Computed values

## AgCd2GaS4 (Pmn21), neutral S vacancy
r²SCAN+rVV10 results
change of the net moment by a vacancy: 0.00 μB

## ScNbN2 (P63/mmc), neutral N-site vacancy (VN)
DFT-r2SCAN results
change of the net moment by a vacancy: 0.85 μB

## GaSn2Bi (I-42d), neutral Ga-site vacancy (VGa)
r²SCAN+rVV10 results
change of the net moment by a vacancy: 0.00 μB

## NaCuO2 (C2/m), neutral O vacancy
DFT-r2SCAN results
change of the net moment by a vacancy: 0.00 μB

## K3SbTe3 (P213), neutral Sb-site vacancy (VSb)
r²SCAN+rVV10 results
change of the net moment by a vacancy: 1 μB

## KZn4P3 (R-3m), neutral Zn-site vacancy (VZn)
DFT-r2SCAN results
change of the net moment by a vacancy: 0.00 μB

## trechmannite (AgAsS2), neutral As-site vacancy (VAs)
r²SCAN+rVV10 results
change of the net moment by a vacancy: 1 μB

## AgInSeS (Cc), neutral Ag vacancy
r²SCAN+rVV10 results
change of the net moment by a vacancy: 0.00 μB

## ZnRu2O6 (P321), neutral O vacancy
DFT-r2SCAN results
change of the net moment by a vacancy: 0.24 μB

## ThRhIn (P-62m), neutral Th vacancy
DFT-r2SCAN results
change of the net moment by a vacancy: 0.00 μB

## SrRh6Sb4 (P-6m2), neutral Sb-site vacancy (VSb)
DFT-r2SCAN results
change of the net moment by a vacancy: 0.00 μB

## perovskite SrTaO2N (I4/mcm), neutral O-site vacancy (VO)
DFT-r2SCAN results
change of the net moment by a vacancy: 0.00 μB

## Ni2In-type MnPtGa, neutral Mn-site vacancy (VMn)
DFT-r2SCAN results
change of the net moment by a vacancy: -4.4 μB

## Ba2BiFeSe5 (Pnma), neutral Bi-site vacancy (VBi)
r²SCAN+rVV10 results
change of the net moment by a vacancy: 1 μB

## Ca2Ag2Al (Immm), neutral Ca-site vacancy (VCa)
DFT-r2SCAN results
change of the net moment by a vacancy: 0.00 μB

## Pb2MgTeO6 (Fm-3m), neutral O vacancy
DFT-HSE06 results
change of the net moment by a vacancy: 0.00 μB

## Zr3Al4C6 (R-3m), neutral C-site vacancy (VC)
DFT-r2SCAN results
change of the net moment by a vacancy: 0.00 μB

## LiNbO3-type ZnGeO3 (R3c), neutral O-site vacancy (VO)
DFT-r2SCAN results
change of the net moment by a vacancy: 0.00 μB

## Ca2HfO4 (Pbam), neutral Ca vacancy
DFT-r2SCAN results
remark: unsure
change of the net moment by a vacancy: 0.00 μB

## NaBiTi2O6 (R3), neutral O-site vacancy (VO)
DFT-r2SCAN results
change of the net moment by a vacancy: 0.00 μB

## Ba2GeS4 (P21/m), neutral S-site vacancy (VS)
DFT-r2SCAN results
change of the net moment by a vacancy: 0.00 μB

## Al2Ti5N3 (R-3m), neutral Al-site vacancy (VAl)
DFT-r2SCAN results
change of the net moment by a vacancy: 2.09 μB

## IrAl2 (Pnma), neutral Ir vacancy
DFT-r2SCAN results
change of the net moment by a vacancy: 0.00 μB

## Mg2Pt3Ga (R-3m), neutral Pt vacancy
DFT-r2SCAN results
change of the net moment by a vacancy: 0.00 μB